DFT results

GGA-PBEsol run on Ga3Al2As4Sb [Imm2] finished: electron effective mass = 0.04 m_e